Relaxed structures from a DFT study of TiCl3 adsorbed on Si/Ti-terminated Ti5Si3(0001)

They can include metastable forms and reference structures, such as a clean host or a free molecule. Learned potentials proposed many of the starting structures, and made any amorphous part.

A slab (Cl3Si36Ti55, net moment 3.9 μB), relaxed in rev-vdW-DF2 with the first 48 atoms held:
94
Lattice="12.894 0 0 -6.447 11.1665 0 0 0 22.5" pbc="T T F"
Si 6.447 0.807 6
Si 2.525 1.458 6
Si 10.369 1.458 6
Ti 0 1.858 6
Ti 4.838 2.793 6
Ti 8.056 2.793 6
Si 0 4.529 6
Si 3.922 5.18 6
Si 8.972 5.18 6
Ti 6.447 5.58 6
Ti -1.609 6.515 6
Ti 1.609 6.515 6
Si 6.447 8.251 6
Si -2.525 8.902 6
Si 2.525 8.902 6
Ti 0 9.303 6
Ti -4.838 10.237 6
Ti 4.838 10.237 6
Ti 4.298 0 7.276
Ti 8.596 0 7.276
Ti -2.149 3.722 7.276
Ti 2.149 3.722 7.276
Ti -4.298 7.444 7.276
Ti 4.298 7.444 7.276
Ti 1.609 0.929 8.552
Ti 11.285 0.929 8.552
Ti 6.447 1.864 8.552
Si 3.922 2.264 8.552
Si 8.972 2.264 8.552
Si 0 2.915 8.552
Ti 4.838 4.651 8.552
Ti 8.056 4.651 8.552
Ti 0 5.586 8.552
Si -2.525 5.987 8.552
Si 2.525 5.987 8.552
Si 6.447 6.637 8.552
Ti -1.609 8.373 8.552
Ti 1.609 8.373 8.552
Ti 6.447 9.308 8.552
Si -3.922 9.709 8.552
Si 3.922 9.709 8.552
Si 0 10.36 8.552
Ti 4.298 0 9.829
Ti 8.596 0 9.829
Ti -2.149 3.722 9.829
Ti 2.149 3.722 9.829
Ti -4.298 7.444 9.829
Ti 4.298 7.444 9.829
Ti 6.442 5.529 11.049
Ti 1.566 6.545 11.049
Ti 4.885 10.259 11.049
Si 6.445 0.771 11.091
Si 2.558 1.474 11.092
Si 10.345 1.476 11.085
Ti 0.003 1.837 11.073
Ti 4.87 2.803 11.077
Ti 8.036 2.801 11.072
Si -0.004 4.5 11.085
Si 8.999 5.191 11.084
Ti -1.593 6.528 11.073
Si -2.556 8.922 11.091
Ti -0.008 9.271 11.078
Ti -4.862 10.26 11.077
Si 3.878 5.188 11.162
Si 6.463 8.209 11.163
Si 2.553 8.936 11.162
Ti 4.298 7.445 12.434
Ti 4.299 -0.001 12.539
Ti 8.583 0.034 12.526
Ti -2.149 3.723 12.536
Ti 2.125 3.694 12.526
Ti -4.261 7.437 12.526
Ti 11.307 0.932 13.45
Ti 8.046 4.63 13.448
Ti -0.013 5.605 13.449
Ti 1.601 0.927 13.468
Ti 6.45 1.872 13.469
Si 2.487 6.002 13.511
Si 6.453 6.598 13.51
Ti -1.602 8.366 13.467
Si 3.955 9.735 13.511
Si 3.944 2.277 13.66
Si 8.954 2.282 13.675
Si -0.006 2.89 13.677
Ti 4.787 4.681 13.709
Si -2.5 5.993 13.678
Ti 1.661 8.402 13.711
Ti 6.447 9.249 13.711
Si -3.944 9.721 13.66
Si 0 10.334 13.661
Ti 4.299 7.443 15.069
Cl 4.554 5.248 16.071
Cl 2.271 8.322 16.072
Cl 6.07 8.765 16.073

A slab (Cl3Si36Ti55, net moment 1.5 μB), relaxed in rev-vdW-DF2 with the first 48 atoms held:
94
Lattice="12.894 0 0 -6.447 11.1665 0 0 0 22.5" pbc="T T F"
Si 6.447 0.807 6
Si 2.525 1.458 6
Si 10.369 1.458 6
Ti 0 1.858 6
Ti 4.838 2.793 6
Ti 8.056 2.793 6
Si 0 4.529 6
Si 3.922 5.18 6
Si 8.972 5.18 6
Ti 6.447 5.58 6
Ti -1.609 6.515 6
Ti 1.609 6.515 6
Si 6.447 8.251 6
Si -2.525 8.902 6
Si 2.525 8.902 6
Ti 0 9.303 6
Ti -4.838 10.237 6
Ti 4.838 10.237 6
Ti 4.298 0 7.276
Ti 8.596 0 7.276
Ti -2.149 3.722 7.276
Ti 2.149 3.722 7.276
Ti -4.298 7.444 7.276
Ti 4.298 7.444 7.276
Ti 1.609 0.929 8.552
Ti 11.285 0.929 8.552
Ti 6.447 1.864 8.552
Si 3.922 2.264 8.552
Si 8.972 2.264 8.552
Si 0 2.915 8.552
Ti 4.838 4.651 8.552
Ti 8.056 4.651 8.552
Ti 0 5.586 8.552
Si -2.525 5.987 8.552
Si 2.525 5.987 8.552
Si 6.447 6.637 8.552
Ti -1.609 8.373 8.552
Ti 1.609 8.373 8.552
Ti 6.447 9.308 8.552
Si -3.922 9.709 8.552
Si 3.922 9.709 8.552
Si 0 10.36 8.552
Ti 4.298 0 9.829
Ti 8.596 0 9.829
Ti -2.149 3.722 9.829
Ti 2.149 3.722 9.829
Ti -4.298 7.444 9.829
Ti 4.298 7.444 9.829
Ti 1.524 6.564 11.013
Si 6.448 0.776 11.095
Si 2.562 1.466 11.081
Si 10.346 1.471 11.081
Ti 0.005 1.817 11.07
Ti 4.869 2.816 11.087
Ti 8.037 2.804 11.073
Si -0.015 4.492 11.132
Si 8.999 5.194 11.095
Ti 6.443 5.542 11.087
Ti -1.602 6.529 11.069
Si 6.459 8.215 11.081
Si -2.556 8.92 11.091
Si 2.549 8.934 11.132
Ti -0.008 9.29 11.069
Ti -4.861 10.251 11.07
Ti 4.875 10.254 11.07
Si 3.871 5.21 11.208
Ti 4.307 0.003 12.54
Ti 8.609 0.018 12.533
Ti 2.12 3.642 12.514
Ti 10.736 3.702 12.533
Ti 8.598 7.436 12.54
Ti 4.353 7.51 12.514
Si 2.47 6.018 13.289
Ti -1.589 8.362 13.443
Ti 1.624 0.928 13.465
Ti 11.252 0.949 13.468
Ti 6.444 1.895 13.46
Ti 8.028 4.639 13.46
Ti 6.456 9.296 13.464
Si -2.503 5.986 13.64
Si 0.012 10.341 13.64
Si 3.954 2.277 13.665
Si 8.933 2.287 13.686
Si -0.018 2.837 13.652
Ti 0.006 5.523 13.652
Si 6.452 6.603 13.665
Ti 1.667 8.4 13.652
Si -3.94 9.719 13.657
Si 3.981 9.764 13.651
Ti 4.696 4.733 13.756
Ti 2.31 6.11 15.658
Cl 0.212 5.272 16.105
Cl 1.989 8.346 16.105
Cl 4.278 4.974 16.191
